First-principles data

Cu3Sn (P63/mmc), (0001) surface, 8.5 Å film / vdW-DF-cx / DOS within ~0.2 eV of EF: 0.272 states/eV per atom
C3Hf2Ti (Immm) / WC / DOS within ~0.2 eV of EF: 0.146 states/eV per atom
AlNi, (110)-oriented film, ca. 8 Å thick, outermost aluminum exchanged for gallium / LDA / DOS within ~0.2 eV of EF: 0.528 states/eV per atom
TiN, (110) film, about 8 Å thick, with Zr for the outermost Ti / WC / DOS within ~0.2 eV of EF: 0.555 states/eV per atom
NiS, (001)-oriented film, roughly 14 angstroms thick / PBE / DOS within ~0.2 eV of EF: 0.789 states/eV per atom
PtPd2 (I4/mmm), (001) surface, 11.9 Å film / PBE / DOS within ~0.2 eV of EF: 2.107 states/eV per atom
Ag3Sn, (100)-oriented film, ca. 7 Å thick, outermost silver exchanged for copper / PBE / DOS within ~0.2 eV of EF: 0.404 states/eV per atom
FeRu (110) surface (P4/mmm), 5.4 Å thick film / LDA (remark: doubtful) / DOS within ~0.2 eV of EF: 2.098 states/eV per atom
MoW4 (010) surface (Fmmm), 9.0 Å thick film / revPBE (remark: doubtful) / DOS within ~0.2 eV of EF: 0.815 states/eV per atom
Ni2Sb2SrTi (R3m) / LDA / DOS within ~0.2 eV of EF: 0.315 states/eV per atom
TaWMo (Fmm2), (010) surface, 6.9 Å film / PBE / DOS within ~0.2 eV of EF: 0.972 states/eV per atom
AlCuSe2 (Amm2), 2D slab, 2-layer / LDA+SOC / DOS within ~0.2 eV of EF: 0.199 states/eV per atom
rocksalt AlAs (Fm-3m) / SCAN / DOS within ~0.2 eV of EF: 0.361 states/eV per atom / avg. Fermi velocity vF: 7.643 10⁵ m/s
PtCu4, (001) film, about 13 Å thick ({110} on the underlying cubic axes), with Au for the outermost Cu / WC / DOS within ~0.2 eV of EF: 0.406 states/eV per atom
BeTa2 (I4/mcm), (101) surface, 7.5 Å film / PBEsol / DOS within ~0.2 eV of EF: 0.983 states/eV per atom
NaSbZn (100) surface (P4/nmm), 11.0 Å thick film / LDA / DOS within ~0.2 eV of EF: 0.086 states/eV per atom
AsNiRh (100) surface (P4/nmm), 3.6 Å thick film / PBE / DOS within ~0.2 eV of EF: 0.842 states/eV per atom
CN3Nb2V2 (010) surface (Cm), 6.1 Å thick film / revPBE / DOS within ~0.2 eV of EF: 0.553 states/eV per atom
PdSi2Ti (100) surface (Pmn21), 5.9 Å thick film / PBE / DOS within ~0.2 eV of EF: 0.661 states/eV per atom
CaMnSi (100) surface (P4/nmm), 5.8 Å thick film / LDA / DOS within ~0.2 eV of EF: 0.904 states/eV per atom / DOS spin polarization near EF: 8.46 % / maximum site-projected spin moment: 1.887 μ_B
AlAu (100) surface (P21/m), 19.1 Å thick film / PBE+D3(BJ) / DOS within ~0.2 eV of EF: 0.267 states/eV per atom
Al2Cu (Cmmm) / revPBE+D3(BJ) / DOS within ~0.2 eV of EF: 0.338 states/eV per atom
bcc Li (110) surface, 7.3 Å thick film / PBE / DOS within ~0.2 eV of EF: 0.526 states/eV per atom
MoSi2Ti (110) surface (P21/m), 9.2 Å thick film / vdW-DF-cx / DOS within ~0.2 eV of EF: 0.632 states/eV per atom
CoNiSi4 (P4/mmm) / PBEsol / DOS within ~0.2 eV of EF: 0.186 states/eV per atom
bct Sn (I4/mmm), (100) surface, 10.9 Å film / PBE+SOC (remark: doubtful) / DOS within ~0.2 eV of EF: 0.496 states/eV per atom
Br2ClNi2P (Pmm2), 2D slab, 1L / PBE+D3(BJ) / DOS within ~0.2 eV of EF: 0.376 states/eV per atom / DOS spin polarization near EF: 1.76 % / maximum site-projected spin moment: 0.773 μ_B
MoP2 (100) surface (C2/m), 11.1 Å thick film / PBEsol / DOS within ~0.2 eV of EF: 0.371 states/eV per atom
In (R-3m), (0001) surface, 22.7 Å film / PBE / DOS within ~0.2 eV of EF: 0.511 states/eV per atom
Ti (Fm-3m), (110) surface, 14.3 Å film / PBE / DOS within ~0.2 eV of EF: 1.581 states/eV per atom
CoSn2, (101)-oriented film, roughly 8 angstroms thick / PW91 / DOS within ~0.2 eV of EF: 0.685 states/eV per atom
HfN2Ti (010) surface (C2/m), 7.7 Å thick film / r²SCAN / DOS within ~0.2 eV of EF: 0.496 states/eV per atom